Computed values

gaseous SBr2, name: sulfur dibromide by binary-encounter-Bethe (BEB) theory on Hartree-Fock orbitals with an ωB97M-V threshold (remark: not checked against measurements) -> total ionization cross section at an incident electron energy of 10 eV 0.146 Å², total ionization cross section at an incident electron energy of 12 eV 0.613 Å², total ionization cross section at an incident electron energy of 15 eV 2.22 Å², total ionization cross section at an incident electron energy of 20 eV 5.16 Å², total ionization cross section at an incident electron energy of 30 eV 8.60 Å², total ionization cross section at an incident electron energy of 50 eV 11.0 Å²